Computed values

[HSE06] β-SiC, hydrogen–vacancy complex (H_{i}–v_{C}), 3C polytype, charge 0, spin 1/2, about C2v symmetry, nucleus: C with 4 Si at 1.87 to 1.89 Å, 1.87 Å from the atom with the most spin, mean of 4 alike: isotropic ¹³C hyperfine coupling a = 7.79 MHz, axial ¹³C hyperfine coupling b (A∥ = a + 2b) = 2.07 MHz, net spin on the atom (in its Voronoi cell) = 0.018 electrons, net s spin on the atom (in its PAW sphere) = 0.001 electrons, net p spin on the atom (in its PAW sphere) = 0.007 electrons